At the PBEsol level, GaCo₂LiO₄ [C2/m] (+1% (001) biaxial strain) shows a calculated band gap of 0.00 eV.
At the PBE level, NaSb [P2₁/c] shows a calculated band gap of 0.41 eV. When NaSb (P21/c) is measured, the band gap is 0.82 eV.
At the vdW-DF-cx level, SnZrSSe₃ [P3m1] (+2% (0001) biaxial strain, out-of-plane dimension fixed) shows a calculated band gap of 0.40 eV.
According to SCAN, CuSrH3 [Pm-3m] has a calculated band gap of 0.00 eV.